First-principles data

Within r2SCAN meta-GGA, Al9Ga2La3 (space group Immm) is found to have a K0 of 71 GPa.
Ti2MnSr3O9 (space group P-3m1) was studied in r²SCAN+U, where its avg. Bader charge (Sr) equals 1.63 e, its avg. Bader charge (Mn) equals 2.03 e, its avg. Bader charge (Ti) equals 2.37 e and its avg. Bader charge (O) equals -1.29 e.
RhSn4S8 (space group R-3m) was studied in r2SCAN meta-GGA, where its Rh 4d orbital occupancy per atom equals 8.0, its DOS-weighted average of E − EF over occupied Rh 4d states equals -2.96 eV, its Sn 5s orbital occupancy per atom equals 1.4, its DOS-weighted average of E − EF over occupied Sn 5s states equals -8.14 eV, its Sn 5p orbital occupancy per atom equals 1.9 and its S 3p orbital occupancy per atom equals 4.5.
Within r2SCAN meta-GGA, Ni2B (space group C2/m) is found to have a Fermi-level DOS projected onto Ni 3d orbitals (per eV per Ni atom) of 0.50 and a Fermi-level DOS projected onto B 2p orbitals (per eV per B atom) of 0.17.
Within r2SCAN meta-GGA, Ca3InH2 (space group Cmcm) is found to have an ωp of 2.05 eV, a √⟨v_F²⟩ of 3.20 ×10⁵ m/s, a ρλ of 41.5 ×10⁻¹⁶ Ω m², a ħω_p,min of 1.38 eV, a largest principal value of ωp of 2.82 eV and a best-axis ρλ of 23.7 ×10⁻¹⁶ Ω m².
CeTl4Se4 (space group C2/m) was studied in r²SCAN+rVV10, where its average atomic basin volume of thallium from Bader analysis equals 31.3 Å^3, its average atomic basin volume of cerium from Bader analysis equals 19.7 Å^3 and its average atomic basin volume of selenium from Bader analysis equals 32.1 Å^3.
CaNi2RuO6 (space group R3) was studied in r²SCAN+U, where its nearest-neighbour bond length d(Ni–O) equals 1.94 angstrom, its nearest-neighbour bond length d(Ru–O) equals 1.95 angstrom and its nearest-neighbour bond length d(Ca–O) equals 2.23 angstrom.
ZnAuMn4N2 (space group Amm2) was studied in r2SCAN meta-GGA, where its avg. Bader charge (Mn) equals 1.03 e, its avg. Bader charge (Au) equals -0.66 e, its avg. Bader charge (Zn) equals -0.27 e and its avg. Bader charge (N) equals -1.60 e.
HfRb2Br2Cl4 (space group I4/mmm) was studied in r²SCAN+rVV10, where its electron density-of-states effective mass equals 5.4 mₑ, its 300 K effective density of conduction-band states NC equals 3.1e+20 per cm³, its energy distance from the lowest conduction band to the next equals 0.00 eV, its effective hole mass equals 1.6 mₑ, its DOS effective mass m*_DOS (holes) equals 4.1 mₑ and its valence-band effective DOS at 300 K equals 2.1e+20 per cm³.
Within r2SCAN meta-GGA, GaHf4AsN2 (space group P-6m2) is found to have a Fermi-level DOS projected onto Hf 5d orbitals (per eV per Hf atom) of 0.48, a Fermi-level DOS projected onto Ga 4s orbitals (per eV per Ga atom) of 0.036, a Fermi-level DOS projected onto Ga 4p orbitals (per eV per Ga atom) of 0.32, a Fermi-level DOS projected onto As 4s orbitals (per eV per As atom) of 0.016, a Fermi-level DOS projected onto As 4p orbitals (per eV per As atom) of 0.084 and a Fermi-level DOS projected onto N 2p orbitals (per eV per N atom) of 0.063.
Within r2SCAN meta-GGA, Sc2Y2Si2C (space group I4/mmm) is found to have an ωp of 1.16 eV, a √⟨v_F²⟩ of 4.52 ×10⁵ m/s, a ρλ of 181 ×10⁻¹⁶ Ω m², a ħω_p,min of 0.92 eV, a largest principal value of ωp of 1.53 eV and a best-axis ρλ of 115 ×10⁻¹⁶ Ω m².
La3Pd2PtSn3 (space group P-62m) was studied in r2SCAN meta-GGA, where its formation energy from the elements equals -1.03 eV/atom.